Computed values

| formula | space group | functional | result |
|---|---|---|---|
| YAlSi | P-6m2 | r2SCAN | color coordinate L* 82; a* -2; CIELAB yellow-blue coordinate b* 11; chroma in the CIE L*a*b* colour space 12 |
| CaLaBiTe | R3m | r2SCAN+rVV10 | C11 80.5 GPa; C12 23.9 GPa; C13 30.7 GPa; C33 65.6 GPa; C44 33.9 GPa; C14 11.0 GPa |
| Sc2RhIn | P4/mmm, tetragonal | r2SCAN | average volume of scandium atoms by Bader partitioning 11.7 Å³; average volume of rhodium atoms by Bader partitioning 25.3 Å³; average volume of indium atoms by Bader partitioning 29.8 Å³ |
| C17H15ClCuN2O2 | P-1 | HSE06 | computed minimum direct band gap 2.83 eV |
| Sr3BiN | P63/mmc, hexagonal | r2SCAN+rVV10 | bulk modulus B 34 GPa |
| KOs(PO4)2 | R-3, rhombohedral | r2SCAN | principal component of the electric field gradient at the potassium site 2.58 ×10²¹ V/m²; EFG asymmetry parameter η at the K site 0.01; K quadrupolar coupling constant CQ (absolute value) 3.77 MHz; highest K NQR frequency 1.88 MHz; principal component of the electric field gradient at the phosphorus site -5.90 ×10²¹ V/m²; EFG asymmetry parameter η at the P site 0.01 |
| Ca3In2Ge3O12 | Ia-3d, cubic | r2SCAN | dNN(Ge–O) 1.77 Å; dNN(In–O) 2.15 Å; dNN(Ca–O) 2.43 Å |
| NaLiS | P4/nmm | r2SCAN | bulk modulus B 38 GPa |
| Sc8AsP3Se4 | R-3m, rhombohedral | r2SCAN | plasma frequency 4.03 eV; Fermi-surface rms average of vF 5.50 ×10⁵ m/s; ρ0 × λ 17.5 ×10⁻¹⁶ Ω m²; min. plasma freq. 3.22 eV; maximum Drude plasma frequency 4.38 eV; product of bulk resistivity and mean free path (ρ0λ) along the optimal axis 14.9 ×10⁻¹⁶ Ω m² |
| FrMg4Bi2Sb | P4/mmm, tetragonal | r2SCAN+rVV10 | volume per atom 32.9 Å3/atom |
| LaRhGa4Ge2 | P4/mmm, tetragonal | r2SCAN | imaginary dielectric function ε2 (interband only) at 0.5 eV 88; imaginary dielectric function ε2 (interband only) at 0.75 eV 58; imaginary dielectric function ε2 (interband only) at 1 eV 42; imaginary dielectric function ε2 (interband only) at 1.25 eV 33; imaginary dielectric function ε2 (interband only) at 1.5 eV 23; imaginary dielectric function ε2 (interband only) at 2 eV 25 |
| Co3Sn7 | Im-3m | r2SCAN | volume per atom 19.3 Å3/atom |
| Ba2CuAu3Ge4 | P-4m2 | r2SCAN | number of electrons in occupied 5p states per Ba atom 6.0; barium 5p band centre (filled states only, Fermi level at zero) -13.32 eV; number of electrons in occupied 3d states per Cu atom 9.7; copper 3d band centre (filled states only, Fermi level at zero) -2.80 eV; number of electrons in occupied 5d states per Au atom 9.6; gold 5d band centre (filled states only, Fermi level at zero) -5.04 eV |
| SrCr3O(PO4)3 | P21/m, monoclinic | r2SCAN+U shifted to the HSE06 gap | direct optical absorption onset E_onset at 1 μm⁻¹ 3.02 eV; computed energy difference ΔE (absorption onset minus band gap) 0.17 eV; direct optical absorption onset E_onset at 10 μm⁻¹ 5.44 eV; optical absorption coefficient for vertical transitions at a wavelength of 589 nm 0.00 per μm; ideal solar cell efficiency η (thickness L = 0.5 μm, direct absorption) 3.1 % |
| Ba2La2Bi2P | I4/mmm, tetragonal | r2SCAN+rVV10 | volume per atom 39.7 Å3/atom |
| YCuAs2 | P4/nmm, tetragonal | r2SCAN | wavelength of the dip in R(λ) 490 nm; reflectance at the local minimum of the reflection spectrum 38 % |
| Y2NiMnO6 | C2/m, monoclinic | r2SCAN+U | C44 76.3 GPa; C55 88.2 GPa; C66 25.7 GPa; C15 -15.8 GPa; C25 -25.8 GPa; C35 -40.9 GPa |
| Ba2CaAsO6 | Fm-3m, cubic | r2SCAN | σ_abs/V for a small spherical nanoparticle in water at λ = 400–700 nm 0.99 μm²/μm³; σ_abs/V for a small spherical nanoparticle in water at λ = 700–1350 nm 9.3 μm²/μm³ |
| BaSrPd | P3m1, trigonal | r2SCAN+rVV10 | resistivity–mean free path product along the worst axis 55.8 ×10⁻¹⁶ Ω m² |
| PbCdNiF6 | P-31c, trigonal | HSE06 | computed VBM–CBM gap 5.29 eV |
| ScHfPd4Ga2 | P-6m2, hexagonal | r2SCAN | real part of the relative permittivity at 633 nm 0.78; imaginary part of the dielectric constant at a wavelength of 633 nm 7.7 |
| PdSnSe | P213, cubic | r2SCAN | color coordinate L* 76; a* 1; CIELAB yellow-blue coordinate b* 1; chroma in the CIE L*a*b* colour space 2 |
| ZrTa4Nb5 | P4/mmm, tetragonal | r2SCAN | reflectivity at 450 nm 48 %; reflectivity at 550 nm 44 %; reflectivity at 633 nm 58 %; reflectivity at 650 nm 60 % |
| LiCe2O2S2 | C2/m | r2SCAN | principal component of the electric field gradient at the lithium site -0.29 ×10²¹ V/m²; EFG asymmetry parameter η at the Li site 0.02; Li quadrupolar coupling constant CQ (absolute value) 0.282 MHz; highest Li NQR frequency 0.141 MHz; principal component of the electric field gradient at the oxygen site 0.53 ×10²¹ V/m²; EFG asymmetry parameter η at the O site 0.15 |